compound  symmetry  case  functional  remark  result
dissociation step Mo(NH2)(CO)4(ad) → Mo(NH2)(CO)3(ad) + CO(ad) on β-Mo2N(001) with mixed Mo/N termination  -  -  harmonic transition-state theory on optB88-vdW//rev-vdW-DF2  the same calculation in rev-vdW-DF2 missed its lab check on barriers; a ligand is bound by another atom than usual; the barrier may be far too high, as the path may not begin at the reactant's lowest pose  log10 of the forward rate constant in s⁻¹ at 200 °C 8.5; log10 of the forward rate constant in s⁻¹ at 300 °C 9.4; log10 of the forward rate constant in s⁻¹ at 400 °C 10.1
the reaction Pt(CH3)2(cod)* + O* → Pt(CH3)2* + cyclo[CH(O)CH2CH2CHCHCH2CH2CH]* on Pt(111)  -  cod: 1,5-cyclooctadiene  harmonic transition-state theory on optB88-vdW//rev-vdW-DF2  the same calculation in rev-vdW-DF2 missed its lab check on barriers; only an estimate, as no saddle converged  log10 of the site-normalized forward rate constant in s⁻¹ at unit coverages, 200 °C 0.1; log10 of the site-normalized forward rate constant in s⁻¹ at unit coverages, 300 °C 2.8; log10 of the site-normalized forward rate constant in s⁻¹ at unit coverages, 400 °C 4.7; log10 of the reverse rate constant in s⁻¹ at 300 °C, per site at unit coverages -0.7
beta-silicon nitride  -  Sr atom occupying a Si lattice site, charge -2, Sr relaxed off the site, like an interstitial beside a vacancy, no free-carrier scattering, 1e20 defects/cm³, averaged over directions  HSE06 (partly with r2SCAN force constants) + T-matrix and Boltzmann transport  the same calculation in r2SCAN missed its lab check on dopants that give free carriers; the defect's scattering is probably a little low; this method makes the pure crystal's conductivity far too high  1/κ_defective − 1/κ_pristine at 300 K 11 m K/kW
diamond-cubic germanium  -  pair made of substitutional In and Li in an interstitial position, at the measured lattice, charge 0, atom: Ge with 3 Ge at 2.43 to 2.46 Å, 1 In at 2.60 Å and 1 Li at 2.85 Å, 2.6 Å from the defect  r2SCAN ΔSCF  such values missed their lab check; one k-point can split like atoms by about 0.3 eV  ΔEB(Ge 2p) relative to the perfect crystal -0.31 eV; initial-state contribution to the Ge 2p core-level shift relative to the perfect crystal -0.27 eV; screening contribution to the Ge 2p binding-energy shift with respect to the pristine crystal -0.04 eV
quartz (silica)  P3221, No. 154  pair made of a C atom occupying an O lattice site and a S atom occupying an O lattice site, charge +1, spin 1/2, about C1 symmetry, nucleus: O with 2 Si at 1.61 to 1.62 Å, 2.69 Å from the atom with the most spin  HSE06 hybrid DFT  -  spin-up minus spin-down p occupation in the atom's PAW sphere 0.021 electrons
amorphous oxide with a metal composition of In:Ga:Zn = 1:4:1  -  O atom (bonded to 2 In and 1 Ga; 3.52 Å from the defect) at interstitial H (charge -1; as a hydroxyl; nearest metals Ga at 2.5 Å, Ga at 2.6 Å, In at 2.8 Å, Ga at 2.8 Å and Ga at 3.6 Å)  r2SCAN meta-GGA  not checked against measurements; a learned potential made the glass; metals trap two of the electrons, and in HSE06 such forms are almost never as stable as charge +1; without the cell's charged background, about 0.2 eV higher per unit of positive charge; with the core hole its sign may differ  initial-state O 1s core-level shift (CLS) from the mean O binding energy in the defect-free film -0.28 eV; O 1s BE shift (initial state only, same atom, defective minus pristine) -0.10 eV
interstitial C near the interface of SiO2 on 4H-SiC(11-20)  -  1.3 Å into the amorphous SiO2 from interface 2, bonded to 1 C + 1 H + 1 O + 1 Si at charge +2, bonded to 1 O + 2 Si at charge -2  HISS  one site in one model; one charge is only metastable; includes a wider rearrangement of the stack; the defect moves or rebonds away from this site; the same calculation in HSE06 missed its lab check  0/-1 trap level above the valence band edge of 4H-SiC 4.91 eV; 0/-2 trap level above the valence band edge of 4H-SiC 4.60 eV
N2O* → N2* + O* on Ir(111) at a MeCp precoverage of 1.9 nm⁻²  -  1.61 nm² cell  r2SCAN+rVV10//rev-vdW-DF2  the same calculation in rev-vdW-DF2 missed its lab check on clean surfaces' barriers; the clean surface's cell may differ in width  change in transition-state energy from the clean surface, with both energies relative to the gas -0.30 eV